First-principles data

crystal, space group, system, observed, theory, CBM depth below vacuum [eV]
(10-10) ZnO surface, "P63mc, no. 186", "terminated by ZnO over ZnO, from the bulk band edges", ZnO (phase not stated): electron affinity = 4.1 eV (from conduction band level), DFT (r2SCAN), 4.92